Simulation summary

[r²SCAN] RhPt12In3 [P4/mmm]: on-site magnetic moment m_Rh = 1.03 μ_B
[r²SCAN] FrRb4F5 [No. 12]: conduction-band effective mass along b = 0.42 m_e, electron mass transverse to that direction = 0.46 m_e
[r²SCAN] Mn2Au [No. 139]: interband part of Im ε(ω) at a photon energy of 0.5 eV = 8.4, interband part of Im ε(ω) at a photon energy of 0.75 eV = 6.9, interband part of Im ε(ω) at a photon energy of 1 eV = 7.2, interband part of Im ε(ω) at a photon energy of 1.25 eV = 14, interband part of Im ε(ω) at a photon energy of 1.5 eV = 15, interband part of Im ε(ω) at a photon energy of 2 eV = 19
[HSE] Co3O2F4 [P-1]: theoretical minimum direct band gap = 2.01 eV
[r²SCAN] Cs2Cd3F8 [No. 12]: c-axis hole effective mass = 3.8 m_e, mh* along b = 18 m_e
[r²SCAN] Na5GaGe2 [P21/m]: distance to the convex hull = 0.0 meV atom⁻¹, cohesive energy per atom = 2.19 eV/atom, calculated density = 2.61 g/cm3
[r2SCAN+rVV10] AgRuCl4 [No. 2]: nearest-neighbour Ru–Cl distance = 2.35 Å, nearest-neighbour Ag–Cl distance = 2.56 Å
[r²SCAN] Y4PtAsSe2 [No. 10]: nearest-neighbour Y–Pt distance = 2.81 Å, nearest-neighbour Y–As distance = 2.86 Å, nearest-neighbour Y–Se distance = 2.94 Å
[r²SCAN] Cr3AlC2 [P63/mmc]: calculated density = 5.26 g/cm3
[r2SCAN+rVV10] Rb3Pb2NpTe6 [C2/m]: ΔHf = -0.9 eV/atom
[r²SCAN] ScZrZnGa [No. 216]: interband part of Im ε(ω) at a photon energy of 0.5 eV = 44, interband part of Im ε(ω) at a photon energy of 0.75 eV = 34, interband part of Im ε(ω) at a photon energy of 1 eV = 34, interband part of Im ε(ω) at a photon energy of 1.25 eV = 39, interband part of Im ε(ω) at a photon energy of 1.5 eV = 32, interband part of Im ε(ω) at a photon energy of 2 eV = 23
[r²SCAN] Ni4RhAl5 [No. 123]: width of the hyperbolic frequency range = 0.00 eV, interband ε2 averaged over 800–2500 nm = 18